First-principles data

Crystal  Case  Theory  Vibrational wavenumber in the harmonic approximation using a cell with 64 sites and a single k point [1/cm]
Si  Ga–C complex (Ga_Si–C_i), charge 0, C2v symmetry, local vibrational mode: the highest of 2  RPBE at r2SCAN's lattice  955